ZrCoP (space group Pnma, orthorhombic) was studied in r2SCAN, where its net spin moment equals 0.0 μB per atom.

Within r2SCAN, Y₃SnSe₂ (space group C2/m, monoclinic) is found to have a net spin moment of 0.0 μB per atom.